Calculated properties

B3PW91 gives V2Se5 (space group Pmmn, #59) a calculated bandgap energy of 1.33 eV.